DFT results

trigonal InGaAlP3 (#156) by DFT (PBEsol) (remark: doubtful) => average ε∞ 10.02, mean long-wavelength refractive index 3.166
rhombohedral ordered Mg0.5Cd0.5Se (#160), -0.5% (10-10) biaxial strain by PET-MAD-S 1.6 (machine-learned potential) => average volume per atom 27.4 Å³ per atom